Computed values

When ZrPt<sub>3</sub>B (Pm-3m, #221) is calculated with PBEsol, the calculated band gap is 0.0 eV.
We ran r²SCAN on Ca<sub>2</sub>AuZn<sub>3</sub> (Cm, #8) and found that its ρ(300 K) is 29 μΩ cm.